Calculated properties

Compound; Symmetry; Functional; Electronic DOS in a window of about ±0.4 eV centered on the Fermi energy [states/eV per atom]
NbW4Mo; Amm2; HSE06; 0.330
monoclinic Ta4W3Mo4; C2/m; LDA; 0.539